LaAuAgGe2 (I-4m2) / vdW-DF-cx (remark: doubtful: it includes the strain energy of another functional's geometry) / formation enthalpy: -0.56 eV per atom
trigonal Mo2SnS6 (P3m1), Sn_S[0] (site 4 of 6), simulation box of 36 atoms / r²SCAN+rVV10 / average outward breathing displacement of the defect's nearest neighbours: 0.040 Å / displacement d_max of the most displaced host atom: 0.077 Å
Y2ScIn3Se6 (C2/m), Ca substituting for Y, 1 in 6 / DFT (PBEsol) / calculated highest occupied to lowest unoccupied eigenvalue gap: 0.000 eV
monoclinic ordered GaP0.75Sb0.25(010) (Cm), t_film = 7.9 Å / HSE06 hybrid DFT / average distance from each atom to its closest neighbor: 2.377 Å / film thickness (nucleus to nucleus): 7.061 Å / closest atom–atom distance: 2.318 Å
orthorhombic In5Al(010) (Cmmm), t_film = 13.2 Å / HSEsol (remark: doubtful) / density of electronic states g(E) within roughly 0.2 eV on either side of the Fermi level: 0.373 states/eV per atom
rhombohedral ScAsO3 (R3m), Sn_As, 1/7 substitution / LAK / total spin magnetic moment of the cell: 1 Bohr magnetons / highest spin moment of any atom: 0.382 Bohr magnetons
1T-TaS2, Hf_Ta, 1/9 substitution / r²SCAN+D3(BJ) / unit-cell edge length a: 3.389 Å / lattice parameter c: 5.914 Å / ⟨d⟩ from the doped site to its 6 NNs: 2.510 Å / change in cell volume per atom: 1.409 %
monoclinic HgTl2SnI4(010) (C2/m), t_film = 4.6 Å / r2SCAN meta-GGA / conduction band minimum below the vacuum level: 3.15 eV
SrPd2Bi (Pna21), (100) surface, 11.6 Å film / DFT (PBEsol) / electron work function: 2.87 eV
rhombohedral YCo2Zn(11-20) (R3m), t_film = 4.0 Å / DFT (PBEsol) / average distance from each atom to its closest neighbor: 2.370 Å / film thickness (nucleus to nucleus): 2.717 Å / closest atom–atom distance: 2.132 Å
hexagonal CoFe (P-6m2) / DFT (PBEsol) (remark: doubtful: it relaxed to a cell whose proportions differ from the given one's by over 8%) / density of electronic states g(E) within roughly 0.4 eV on either side of the Fermi level: 1.849 states/eV per atom / electron spin polarization in an energy window around EF: 4.99 % / highest spin moment of any atom: 0.145 Bohr magnetons [expt.: Fe0.5Co0.5 (B2, Pm-3m): ordered moment = 3 μB (for Fe, ordered alloy, approximate value, polarised neutron diffraction)]
tetragonal LaIr2B2N (I4/mmm), P_N, 1/5 substitution / r2SCAN meta-GGA / density of electronic states g(E) within roughly 0.4 eV on either side of the Fermi level: 0.146 states/eV per atom